First-principles data

We ran r²SCAN + Boltzmann transport with a constant mean free path on Heusler InTiCu₂ (Fm3̄m, #225) (r2SCAN-optimized geometry) (remark: this method missed its lab check) and found that its ordinary weak-field Hall coefficient at 295 K (negative if electron-like) is -2.25 ×10⁻¹⁰ m³/C.
When the Si vacancy on Ni/Si-terminated fluorite NiSi2(110) (ideal bulk termination) is calculated with r²SCAN (remark: not checked against measurements; which defect holds an off-stoichiometry is unsure; this ideal face wouldn't be stable in equilibrium), the effective formation energy (against the bulk, stoichiometric crystal at 300 °C) is 1.29 eV.
We ran HSE06 on r²SCAN geometries on an O atom (bonded to 1 In and 2 Zn at 1.90 to 2.05 Å) in low-density a-InGaZnO₄ model with ρ = 5.24 g·cm⁻³ (non-defective cell, melt-quench realization 2) (remark: such values missed their lab check; a learned potential made the glass; the sign means little, as η is near 1) and found that its quadrupole coupling C_Q of ¹⁷O is -5.06 MHz.
When AlEt3 adsorbed on amorphous SiO2 with 4.1 OH per nm² (0.69 intact molecules per nm²) is calculated with r²SCAN+rVV10 (remark: one small patch, and a learned potential made the glass; the surface is metastable, as it has a lower form; at best metastable, as a reacted form is lower in r2SCAN+rVV10), the net Bader charge on the adsorbate is 0.06 e and the vacuum level shift on adsorption is 0.03 eV.
We ran scalar-relativistic r²SCAN on a two-atom system of uncharged Li and Mo in free space (lowest-energy electronic solution found) and found that its highest occupied orbital energy (0.8 Å apart) is -5.05 eV, its highest occupied orbital energy (0.9 Å apart) is -4.88 eV, its highest occupied orbital energy (1 Å apart) is -4.70 eV, its highest occupied orbital energy (1.1 Å apart) is -3.51 eV, its highest occupied orbital energy (1.2 Å apart) is -3.56 eV and its highest occupied orbital energy (1.3 Å apart) is -3.59 eV.
When the reaction (Cp)* → CHCHCHCHCH* on N/Ti-terminated TiN(100) is calculated with rev-vdW-DF2 (remark: not checked against measurements), the reaction energy (each species adsorbed separately) is 2.23 eV.
When Mo at the Hf position (Mo_Hf) in monoclinic HfO₂ (total magnetic moment 2 μB for q = -2 and 1 μB for q = -3) is calculated with HISS (remark: one charge is never the lowest (negative U); one charge would lose its carrier to a band; the host also self-traps holes; such values missed their lab check), the vertical emission energy if radiative (hole capture at charge -3) is 5.07 eV.
We ran PBE0-D3(BJ) on the gas-phase reaction TeH(OEt) → TeH(OH) + C2H4 (remark: not checked against measurements) and found that its reaction enthalpy at 298 K is 74.9 kJ/mol and its reaction entropy at 298 K and 1 bar is 152 J/(mol K).
When CH₃CN adsorbate on CoSi₂(111), Si-terminated is calculated with rev-vdW-DF2 (remark: this method missed its lab check), the adsorption energy (negative if bound) is -1.25 eV and the formation energy (against CH4(g), NH3(g) and H2(g)) is 2.16 eV.
When an inhibitor layer of 3-hexyne (bound by hexyne + H* → C6H11*) on a-MoO₃ surface (4.1 OH nm⁻²) representing the native oxide of molybdenum (inhibitor coverage 0.7 nm⁻² (molecules), 1.46 nm² cell) is calculated with r²SCAN+rVV10 (remark: one patch of a glass that a learned potential made), the highest occupied level of the slab (relative to vacuum) is -6.38 eV and the lowest unoccupied level of the slab (relative to vacuum) is -5.51 eV.
We ran PBEsol (partly with r²SCAN force constants) + T-matrix and Boltzmann transport on a H interstitial defect (Hᵢ) in C (Fd3̄m, #227) (charge 0, 1 unpaired e⁻, defect conc. 1E20/cm³) (remark: the same calculation in r2SCAN missed its lab check; leaves out scattering by the defect's spin or reorientation; from a small supercell, whose images affect the defect strongly) and found that its lattice thermal conductivity at 300 K (free paths limited by boundaries to 20 nm) is 69.8 W/(m K), its lattice thermal conductivity at 300 K (free paths limited by boundaries to 100 nm) is 221 W/(m K) and its lattice thermal conductivity at 300 K (free paths limited by boundaries to 1000 nm) is 596 W/(m K).
When Cu at the Si position (Cu_Si) in Si₂ON₂ (Cmc2₁, #36) is calculated with r²SCAN, the Bader charge of the Cu atom (defect charge +1) is 1.26 e, the Bader charge of the Cu atom (defect charge 0) is 1.29 e, the Bader charge of the Cu atom (defect charge -1) is 1.25 e, the Bader charge of the Cu atom (defect charge -2) is 1.09 e and the Bader charge of the Cu atom (defect charge -3) is 0.67 e.
When N at the O position paired with a native Zn interstitial (N_O–Znᵢ) in ZnO (charge +2, spin 1/2, about C1 symmetry, nucleus: Zn with 4 O at 1.92 to 2.26 Å, 1 N at 2.11 Å and 5 Zn at 2.48 to 2.65 Å, part of the defect, 2.11 Å from the atom with the most spin) is calculated with HSE, the net spin on the atom (in its Voronoi cell) is 0.001 electrons, the net s spin on the atom (in its PAW sphere) is -0.005 electrons, the net p spin on the atom (in its PAW sphere) is -0.004 electrons and the net d spin on the atom (in its PAW sphere) is 0.008 electrons.
When non-polar orthorhombic (Pbcn) HfO2 with Gd on 3.12% of the cation sites and F on 1.56% of the anion sites (stress-free, one quasi-random Hf31GdO63F cell) is calculated with r²SCAN+rVV10, the effective coordination number of Gd is 5.7, the mean bond length of Gd is 2.251 Å, the effective coordination number of Hf is 5.8, the mean bond length of Hf is 2.081 Å, the effective coordination number of O is 2.9 and the mean bond length of O is 2.082 Å.
We ran r²SCAN with HSE06 band edges on Gd at the C position (Gd_C) in β-SiC (remark: a lower state may be missing; a charge may not be stable; this method missed its lab check; 4f levels left out) and found that its transition level above valence band (+2/+1) is 1.74 eV, its transition level below conduction band (+2/+1) is 0.49 eV, its transition level above valence band (+1/0) is 1.90 eV and its transition level below conduction band (+1/0) is 0.32 eV.
We ran RPBE on r²SCAN+rVV10 geometries on one Cr atom on a free-standing 1H-WSe₂ monolayer with an Se tetravacancy, two adjacent sites vacant in both the top and bottom faces (remark: not checked against measurements; assumes that the spin changes freely; leaving the opening costs more) and found that its barrier to pass through the sheet from where it lands is 1.04 eV.
When SiI₂* → SiI* + I* on the Si-terminated Mo₃Si(110) surface is calculated with harmonic transition-state theory on RPBE//rev-vdW-DF2 (remark: no saddle, and the path may rise further), the log10 of the forward rate constant in s⁻¹ (200 °C) is 11.8, the log10 of the forward rate constant in s⁻¹ (300 °C) is 11.9, the log10 of the forward rate constant in s⁻¹ (400 °C) is 12.0, the log10 of the backward rate constant in s⁻¹ (300 °C, per site at unit coverages) is 9.5 and the log10 of the reaction probability per collision from the gas (300 °C) is 0.0.
We ran RPBE on P incorporated on the Ti sublattice where C54-type TiSi₂(001) coherently joins O-terminated low-quartz SiO₂(0001) (one solute atom in 0.59 nm², cells matched 1:1 at the surfaces, in-plane twist 0.1°, SiO₂ strains -2.9% and -3.4%, abc setting ordered shortest to longest) (remark: the same calculation in r2SCAN missed its lab check; an idealized interface, with no sites tried inside the SiO2; the conductor would break within itself first; the fracture surfaces are metastable; the bare oxygen-rich face may have a lower form) and found that its Rice-Wang change in the work of separation per solute atom (negative if embrittling) (solute on the TiSi2 fracture surface) is -3.03 eV.
We ran HSE06 on r²SCAN+rVV10 geometries on In-substituted wurtzite GaN (41.7% cation-site substitution) (zero external stress, random alloy modelled by one Ga₂₈In₂₀N₄₈ SQS) (remark: this method missed its lab check) and found that its calculated band gap (counting any defect levels) is 1.88 eV.
We ran optB88-vdW on rev-vdW-DF2 geometries on an ordered monolayer of the alkyne C8H6 (R-C≡CH → RCC* + ½ H2, R = phenyl) on bare Mo(110) (remark: not checked against measurements; a small difference, which magnifies errors) and found that its reaction energy per added molecule (on going from 3.58 to 4.09 per nm², negative if favourable) is -3.4 eV and its reaction energy per added molecule (on going from 4.09 to 4.77 per nm², negative if favourable) is -3.3 eV.
When Zn on B's site in c-BAs (charge -1) is calculated with r²SCAN, the on-site force constant of Zn (in any direction) is 15.0 eV/Å².
When Si at the As position (Si_As) in monoclinic As₂Se₃ (4e Wyckoff site, 3 Se neighbours, mean distance 2.42 Å) is calculated with HSE (remark: a further charge may be stable; not checked against measurements), the highest stable charge is 1 e and the lowest stable charge is -1 e.
We ran PBE0-D3(BJ)/SMD//B3LYP-D4 on the aqueous cleavage of the Si-F bond of Si(OH)2F-F by water (3 further explicit waters, in pure water, associative path) (remark: this method missed its lab check) and found that its Gibbs energy of the product complex relative to the separated reactants (25 °C) is 14.0 kJ/mol.
When substitutional Cd (Cd_Al) in Al is calculated with r²SCAN (remark: the same calculation in PBEsol missed its lab check), the relaxation volume is 7.0 Å³, the slope of the formation energy with tensile biaxial strain in the (111) plane is -48 meV/% and the slope of the formation energy with tensile strain under uniaxial stress along [100] is -14 meV/%.